Calculated properties

Ga2ScAlO6 (space group P1) (+1% biaxial strain in the (100) plane) was studied in PBEsol, where its maximum distance from Al to its first-shell neighbors equals 2.075 angstrom and its (100) out-of-plane strain equals -1.059 %.
Within PBEsol, ordered Y<sub>3</sub>In<sub>0.5</sub>Al<sub>0.5</sub>N<sub>4</sub> (space group #12) (+0.75% uniaxial strain along [100]) is found to have a maximum distance from Al to its first-shell neighbors of 2.260 angstrom and an average lateral strain of -0.157 %.
Ba3Al2Sn2 (space group Immm) was studied in r2SCAN, where its maximum distance from Al to its first-shell neighbors equals 2.768 angstrom.
Within PBE, GaAlSe<sub>3</sub> (space group #12) (-1% biaxial strain in the (001) plane) is found to have a maximum distance from Al to its first-shell neighbors of 2.630 angstrom and a (001) out-of-plane strain of 0.473 %.
Within PBEsol, La<sub>2</sub>InAl<sub>2</sub>Sb (space group #44) (-2% biaxial strain in the (001) plane) is found to have a maximum distance from Al to its first-shell neighbors of 2.640 angstrom and a (001) out-of-plane strain of 1.605 %.
Within PBEsol, In2Al2S5O (space group C2) (-1% uniaxial strain along [100]) is found to have a maximum distance from Al to its first-shell neighbors of 2.049 angstrom and an average lateral strain of 0.330 %.
ordered Ga<sub>1.5</sub>Al<sub>1.5</sub>N<sub>2</sub>P (space group #8) (-2.4% biaxial strain in the (001) plane) was studied in PBEsol, where its maximum distance from Al to its first-shell neighbors equals 1.972 angstrom and its (001) out-of-plane strain equals 2.048 %.
In<sub>2</sub>AlP<sub>2</sub>Sb (space group #44) (+2% uniaxial strain along [001]) was studied in r2SCAN, where its maximum distance from Al to its first-shell neighbors equals 2.641 angstrom and its average lateral strain equals -0.658 %.
MgInAlO<sub>4</sub> (space group #74) (-2.25% biaxial strain in the (001) plane) was studied in r2SCAN, where its maximum distance from Al to its first-shell neighbors equals 1.958 angstrom and its (001) out-of-plane strain equals 2.197 %.
AlBN<sub>2</sub> (space group #8) (+1.5% uniaxial strain along [010]) was studied in PBEsol, where its maximum distance from Al to its first-shell neighbors equals 2.129 angstrom and its average lateral strain equals -0.286 %.
Ga3AlP2As2 (space group Cm) (-1.5% uniaxial strain along [001]) was studied in PBE, where its maximum distance from Al to its first-shell neighbors equals 2.463 angstrom and its average lateral strain equals 0.343 %.
Within PBE+D3(BJ), AlB<sub>7</sub>N<sub>6</sub>P<sub>2</sub> (space group #6) (at 1 GPa) is found to have a maximum distance from Al to its first-shell neighbors of 2.706 angstrom and a relative volume variation of -3.446 %.